MACE-MPA-0 (machine-learned potential) gives tetragonal Mn2CrGeN (I4/mcm, tetragonal) (remark: doubtful) a second-order elastic constant C44 of 55.03 GPa, a Poisson's ratio (Hill) of 0.265, a longitudinal sound velocity v_l (polycrystalline) of 5.420 km/s, a transverse elastic wave velocity in the polycrystal of 3.066 km/s and a Θ_D (elastic) of 455.9 K.